PBE predicts that Li16Sb2N8O (space group #148) (under 9 GPa pressure) has an effective mass of electrons of 0.50 mₑ.

PBEsol predicts that CsRbGe2Cl6 (space group #6) (under uniaxial strain of -1.6% in the [100] direction) has an effective mass of electrons of 1.07 mₑ.

r2SCAN gives cubic perovskite NaTaO3 (+3% (001) biaxial strain) (remark: doubtful) an effective mass of electrons of 0.44 mₑ.

PBE predicts that CaPbHf2O6 (space group #123) (lattice fixed to that of CaPbTi2O6) has an effective mass of electrons of 0.67 mₑ.

LDA gives Sn5MgO6 (space group Pm) an effective mass of electrons of 0.43 mₑ.

PBE gives Ga3Al3As2Sb4 (space group #8) an effective mass of electrons of 0.10 mₑ.

PBE gives 6H-SiC (space group #186) an effective mass of electrons of 0.50 mₑ. When it is measured, the electron mass is 0.69 m_e (6H).

LDA gives Ba2InSbSe5 (space group #36) (-3% (001) biaxial strain) an effective mass of electrons of 0.19 mₑ.